DFT results

Compound; Symmetry; Theory; Result
Mg4Pd5In; No. 123; r2SCAN; "avg. Bader vol. (Mg) 5.5 Å³; avg. Bader vol. (Pd) 24.5 Å³; avg. Bader vol. (In) 16.2 Å³"
Th2S3-type titanium(III) oxide; -; r2SCAN+U; "avg. Bader vol. (Ti) 7.9 Å³; avg. Bader vol. (O) 10.1 Å³"
ErCuAs2; No. 129; r2SCAN; "avg. Bader vol. (Er) 15.2 Å³; avg. Bader vol. (Cu) 12.8 Å³; avg. Bader vol. (As) 22.5 Å³"
Na2MgMnCl6; No. 146; r2SCAN+U; "avg. Bader vol. (Na) 9.4 Å³; avg. Bader vol. (Mg) 5.6 Å³; avg. Bader vol. (Mn) 11.5 Å³; avg. Bader vol. (Cl) 31.5 Å³"
Fr2NaSb; P63/mmc; r2SCAN+rVV10; "avg. Bader vol. (Fr) 49.1 Å³; avg. Bader vol. (Na) 14.1 Å³; avg. Bader vol. (Sb) 71.8 Å³"
MgGa6Sn2; No. 12; r2SCAN; "avg. Bader vol. (Mg) 7.0 Å³; avg. Bader vol. (Ga) 20.1 Å³; avg. Bader vol. (Sn) 28.2 Å³"
ScNbAl4; F-43m; r2SCAN; "avg. Bader vol. (Sc) 11.6 Å³; avg. Bader vol. (Nb) 21.0 Å³; avg. Bader vol. (Al) 16.9 Å³"
RbMgScTe3; No. 11; r2SCAN+rVV10; "avg. Bader vol. (Rb) 29.6 Å³; avg. Bader vol. (Mg) 6.9 Å³; avg. Bader vol. (Sc) 12.2 Å³; avg. Bader vol. (Te) 50.9 Å³"
lithium dihydrogen phosphite; No. 33; r2SCAN; "avg. Bader vol. (Li) 3.1 Å³; avg. Bader vol. (H) 5.6 Å³; avg. Bader vol. (P) 3.8 Å³; avg. Bader vol. (O) 17.9 Å³"
Ni12B5As; No. 71; r2SCAN; "avg. Bader vol. (Ni) 9.8 Å³; avg. Bader vol. (B) 6.8 Å³; avg. Bader vol. (As) 13.8 Å³"
C16H28Mg3N2O24; No. 2; r2SCAN+rVV10; "avg. Bader vol. (N) 13.2 Å³; avg. Bader vol. (H) 2.2 Å³; avg. Bader vol. (Mg) 4.6 Å³; avg. Bader vol. (C) 8.0 Å³; avg. Bader vol. (O) 16.8 Å³"
LaTiIr; P4/nmm; r2SCAN; "avg. Bader vol. (La) 24.3 Å³; avg. Bader vol. (Ti) 10.9 Å³; avg. Bader vol. (Ir) 31.8 Å³"
Pd8Se; No. 189; r2SCAN; "avg. Bader vol. (Pd) 15.4 Å³; avg. Bader vol. (Se) 14.8 Å³"
gallium antimonate; No. 14; r2SCAN; "avg. Bader vol. (Ga) 7.0 Å³; avg. Bader vol. (Sb) 8.8 Å³; avg. Bader vol. (O) 12.3 Å³"
EuAu2Ge2; No. 139; r2SCAN; "avg. Bader vol. (Eu) 20.1 Å³; avg. Bader vol. (Au) 23.1 Å³; avg. Bader vol. (Ge) 18.9 Å³"
CuP3O9; No. 19; r2SCAN; "avg. Bader vol. (Cu) 7.4 Å³; avg. Bader vol. (P) 2.8 Å³; avg. Bader vol. (O) 14.4 Å³"
RbTlCuCl4; P21/m; r2SCAN+U+rVV10; "avg. Bader vol. (Rb) 26.7 Å³; avg. Bader vol. (Tl) 32.1 Å³; avg. Bader vol. (Cu) 12.6 Å³; avg. Bader vol. (Cl) 31.8 Å³"
CsAg2LaBr6; No. 12; r2SCAN+rVV10; "avg. Bader vol. (Cs) 41.2 Å³; avg. Bader vol. (Ag) 23.6 Å³; avg. Bader vol. (La) 21.4 Å³; avg. Bader vol. (Br) 39.0 Å³"
CaLaZnSi3; No. 69; r2SCAN; "avg. Bader vol. (Ca) 14.5 Å³; avg. Bader vol. (La) 22.9 Å³; avg. Bader vol. (Zn) 20.0 Å³; avg. Bader vol. (Si) 23.5 Å³"
BaGa2Si2O8; No. 15; r2SCAN; "avg. Bader vol. (Ba) 25.8 Å³; avg. Bader vol. (Ga) 8.9 Å³; avg. Bader vol. (Si) 2.8 Å³; avg. Bader vol. (O) 17.8 Å³"
Ba2Sr8Mg; No. 12; r2SCAN; "avg. Bader vol. (Ba) 47.7 Å³; avg. Bader vol. (Sr) 53.6 Å³; avg. Bader vol. (Mg) 73.8 Å³"
silver hexafluorophosphate; No. 225; r2SCAN; "avg. Bader vol. (Ag) 21.1 Å³; avg. Bader vol. (P) 2.2 Å³; avg. Bader vol. (F) 14.8 Å³"
Ca3Pd2Ag2; No. 65; r2SCAN; "avg. Bader vol. (Ca) 14.7 Å³; avg. Bader vol. (Pd) 25.7 Å³; avg. Bader vol. (Ag) 33.5 Å³"
BaYAuSe3; No. 11; r2SCAN+rVV10; "avg. Bader vol. (Ba) 26.7 Å³; avg. Bader vol. (Y) 14.9 Å³; avg. Bader vol. (Au) 22.6 Å³; avg. Bader vol. (Se) 33.1 Å³"
Rb3GdF6; C2; r2SCAN; "avg. Bader vol. (Rb) 27.7 Å³; avg. Bader vol. (Gd) 14.8 Å³; avg. Bader vol. (F) 19.0 Å³"
Ag2ZnSbS4; I-4; r2SCAN; "avg. Bader vol. (Ag) 22.3 Å³; avg. Bader vol. (Zn) 13.5 Å³; avg. Bader vol. (Sb) 23.2 Å³; avg. Bader vol. (S) 27.0 Å³"
K3LaBi2S6; No. 12; r2SCAN+rVV10; "avg. Bader vol. (K) 21.0 Å³; avg. Bader vol. (La) 21.3 Å³; avg. Bader vol. (Bi) 22.3 Å³; avg. Bader vol. (S) 33.3 Å³"
C10H10ClNO3; No. 4; r2SCAN+rVV10; "avg. Bader vol. (C) 8.9 Å³; avg. Bader vol. (H) 5.7 Å³; avg. Bader vol. (O) 15.4 Å³; avg. Bader vol. (N) 10.7 Å³; avg. Bader vol. (Cl) 30.7 Å³"
RbNaTl2I4; No. 10; r2SCAN+rVV10; "avg. Bader vol. (Rb) 28.3 Å³; avg. Bader vol. (Na) 11.4 Å³; avg. Bader vol. (Tl) 34.4 Å³; avg. Bader vol. (I) 56.2 Å³"
NbCoRhGa; No. 216; r2SCAN; "avg. Bader vol. (Nb) 13.1 Å³; avg. Bader vol. (Co) 12.7 Å³; avg. Bader vol. (Rh) 18.0 Å³; avg. Bader vol. (Ga) 13.0 Å³"
SrCu2Sb2; No. 12; r2SCAN; "avg. Bader vol. (Sr) 19.7 Å³; avg. Bader vol. (Cu) 16.3 Å³; avg. Bader vol. (Sb) 30.6 Å³"
kappa-aluminum fluoride; -; r2SCAN; "avg. Bader vol. (Al) 3.0 Å³; avg. Bader vol. (F) 13.9 Å³"